[r²SCAN] Dy2O2(SO4) (C2/c), at 600 K: median speed (heat carriers along the best direction) = 1.8 km/s, median lifetime (heat carriers along the best direction) = 2.2 ps
[r²SCAN+U] Co3C2O10Se2 (C2/m), temperature: 300 K: median speed (heat carriers along the worst direction) = 1.4 km/s, median lifetime (heat carriers along the worst direction) = 6.5 ps